crystal, case, theory, remark, result
"methylated amorphous SiO2 (a model of SiOCH), with 2.8 Si-CH3 and 1.4 OH per nm²", "reaction O-H* + HfCp(OMe)3 → O-Hf(OMe)3* + CpH (HfCp(OMe)3 = (cyclopentadienyl)trimethoxohafnium), 1.45 nm² cell, gas at 10 Pa", transition-state theory on ωB97M-V//r2SCAN+rVV10, r2SCAN+rVV10 missed its lab check on sticking probabilities; one patch of a glass that a learned potential made; the slab may have a lower form; with estimated vibrations, log10 of the rate constant of the reaction from the adsorbed state in s⁻¹ (250 °C) 2.4
(0001) surface of β-Si3N4 with 6.0 OH and 6.0 NH groups per square nanometre, "reaction O-H* + MoO2Br2 → O-MoOBr2(OH)*, 1.50 nm² cell, gas at 10 Pa", transition-state theory on HSE06-D3(BJ)//r2SCAN+rVV10, r2SCAN+rVV10 missed its lab check on sticking probabilities; a lower path may exist; the slab has a lower form; with estimated vibrations, log10 of the rate constant of the reaction from the adsorbed state in s⁻¹ (250 °C) 0.9
amorphous HfO2 with 6.7 OH/nm², "reaction HfCl4 → HfCl3* + Cl* at a full inhibitor layer of methanesulfonic acid (bound by MeSO3H + OH* → CH3SO3* + H2O; 4.2 per nm²), less one molecule per cell,, 1.19 nm² cell, gas at 10 Pa", transition-state theory on optB88-vdW//r2SCAN+rVV10, not checked against measurements; one patch of a glass that a learned potential made; the reference layer relaxed to a lower form; with estimated vibrations, log10 of the rate constant of the reaction from the adsorbed state in s⁻¹ (250 °C) 3.4
amorphous Al2O3 with 7.2 OH/nm², "reaction MoCl5 → MoCl4* + Cl* at a full inhibitor layer of bis(dimethylamino)dimethylsilane (bound by SiMe2(NMe2)2 + H* → SiC4H12N* + C2H7N; 1.8 per nm²), less one molecule per cell,, 1.11 nm² cell, gas at 10 Pa", transition-state theory on rev-vdW-DF2//r2SCAN+rVV10, not checked against measurements; one patch of a glass that a learned potential made; the slab has a lower form; with estimated vibrations, log10 of the rate constant of the reaction from the adsorbed state in s⁻¹ (400 °C) 4.9